DFT results

With rev-vdW-DF2, we obtain for the reaction Ru(acac)2(CO)2* → Ru(acac)2(CO)* + CO* on Al-terminated RuAl(100) precovered with 1.9 acac per nm² (1.61 nm² cell, acac: acetylacetonate) a d(Ru–C) at the transition state for the bond being cleaved of 2.57 Å and a ν_imag of the transition state (magnitude, slab frozen) of 132 cm^-1.
Calculations on the reaction Ru(chd)(CO)3* → Ru(CO)3* + chd* on Ru(10-15) precovered with 5.9 O per nm² (1.69 nm² cell, chd: 1,3-cyclohexadiene) with rev-vdW-DF2 (remark: the barrier may be far too high, as the path may not begin at the reactant's lowest pose; the layer rearranges into a higher form than its reference, and a lower one may exist; the search may have missed a lower arrangement of the layer; DFT didn't follow the whole path) yield a d(Ru–C) at the transition state for the bond being cleaved of 3.30 Å, a ν_imag of the transition state (magnitude, slab frozen) of 73 cm^-1, a net Bader charge of the adsorbate at the transition state of -1.08 e and a change in forward activation energy on including zero-point energy of -0.12 eV.